Simulation summary

Q: What does r2SCAN give for the (101) surface of Ti5Ga3 [I4/mcm] (4.4 Å film)?
A: The work function is 3.9 eV.

Task: estimate the PBEsol result for the (112̄0) CoAg surface [#156] (4.0 Å slab).
Answer: work function 4.4 eV

Task: estimate the optB88-vdW result for a (110) thin film of CaMgYZn (≈10 Å thick, Ca → Ba substitution at the outermost Ca sites).
Answer: work function 1.6 eV

Q: What does LDA give for the (001) SrCu₂In₅ surface [#12] (8.1 Å slab)?
A: The work function is 4.2 eV.

Q: What does PBEsol give for the (112̄0) ScSb surface [#194] (10.2 Å slab)?
A: The work function is 4.2 eV.

Task: estimate the HSE06 result for a (112̄0) thin film of YIr₂O₆ (thickness ≈ 10 Å, indices referred to the ordered cell, N substituted for the outermost O).
Answer: work function 6.3 eV

Q: What does HISS give for the (110) Mg₄Ag₅Bi surface [#123] (7.1 Å slab)?
A: The work function is 4.0 eV.

Task: estimate the HSE06 result for the (110) TiNb surface [#139] (14.7 Å slab).
Answer: work function 3.4 eV

Q: What does r2SCAN give for the (100) CuSnSbSe₃ surface [#11] (8.1 Å slab)?
A: The work function is 4.6 eV.

Task: estimate the r2SCAN result for a (110) film of Mg2YAg (about 7 Å thick, with In for the outermost Mg).
Answer: work function 3.8 eV

Q: What does MS-B86bl give for the (010) MoPd₅ surface [#65] (11.6 Å slab)?
A: The work function is 4.4 eV.

Q: What does r2SCAN give for the (010) surface of La4CSe3 [P2/c] (8.4 Å film)?
A: The work function is 2.6 eV.

Q: What does HSE06 give for the (100) Ti₅Au₂Al surface [#139] (10.0 Å slab)?
A: The work function is 4.0 eV.

Task: estimate the PBEsol result for the (101̄0) Zr₃CoAl₃Sn₂ surface [#189] (12.1 Å slab).
Answer: work function 3.8 eV

Task: estimate the BEEF-vdW result for a (101̄0) thin film of RuZn₂Si (thickness ≈ 10 Å, indices referred to the ordered cell, Fe substituted for the outermost Ru).
Answer: work function 4.3 eV

Task: estimate the HSE06 result for a (100) thin film of Ta₂WTiC₄ (≈9 Å thick, Ti → Hf substitution at the outermost Ti sites).
Answer: work function 3.4 eV